DFT results

| Formula | System | Functional | Remark | Result |
|---|---|---|---|---|
| amorphous ternary oxide containing indium and gallium in a mole ratio of 2 to 1 | In atom (bonded to 4 O at 1.98 to 2.05 Å), sample 6, generated by quenching, no defect introduced | HSE06 on r²SCAN geometries | such values missed their lab check, which had only other elements; a learned potential made the glass; the sign means little, as η is near 1 | ¹¹⁵In NQCC (C_Q) 214 MHz |
| amorphous ternary oxide containing indium and zinc in a mole ratio of 5 to 1 | In atom (bonded to 5 O; 3.31 Å from the defect) at an O vacancy holding two H (charge +2; as one H on metal and a hydroxyl; the missing O was bonded to 2 In and 1 Zn; nearest metals Zn at 1.8 Å, In at 2.2 Å, In at 2.5 Å, In at 3.4 Å and In at 3.4 Å) | LAK on r²SCAN geometries | such values missed their lab check, which had only other elements; a learned potential made the glass; the sign means little, as η is near 1 | ¹¹⁵In NQCC (C_Q) -180 MHz |
| amorphous In-Zn oxide (In:Zn = 2:1) | In atom (bonded to 5 O; to 6 O without the defect; 2.75 Å from the defect) at an O vacancy holding two H (charge 0; as two H on metals; the missing O was bonded to 4 In; nearest metals In at 2.1 Å, In at 2.3 Å, In at 2.4 Å, In at 2.8 Å and Zn at 3.7 Å) | HSE06 on r²SCAN geometries | such values missed their lab check, which had only other elements; a learned potential made the glass | ¹¹⁵In NQCC (C_Q) -127 MHz |
| In-Ga-Zn oxide (amorphous, 3:2:1 metal atomic ratio) | In atom (bonded to 5 O at 2.08 to 2.27 Å), sample 5, generated by quenching, no defect introduced | r2SCAN meta-GGA | such values missed their lab check, which had only other elements; a learned potential made the glass | ¹¹⁵In NQCC (C_Q) 286 MHz; EFG asymmetry parameter η 0.55 |
| In-Ga-Zn oxide (amorphous, 10:1:1 metal atomic ratio) | In atom (bonded to 6 O; 3.38 Å from the defect) at interstitial H (charge -1; as a hydroxyl; nearest metals In at 2.7 Å, In at 2.8 Å, Zn at 2.9 Å, In at 3.2 Å and In at 3.3 Å) | HSE06 on r²SCAN geometries | such values missed their lab check, which had only other elements; a learned potential made the glass; it may ionize in a larger cell; metals trap two of the electrons, and in HSE06 such forms are almost never as stable as charge +1 | ¹¹⁵In NQCC (C_Q) 202 MHz |
| amorphous ternary oxide containing indium and gallium in a mole ratio of 3 to 1 | In atom (bonded to 4 O at 2.05 to 2.15 Å), sample 8, generated by quenching, no defect introduced | r2SCAN meta-GGA | such values missed their lab check, which had only other elements; a learned potential made the glass | ¹¹⁵In NQCC (C_Q) 219 MHz; EFG asymmetry parameter η 0.14 |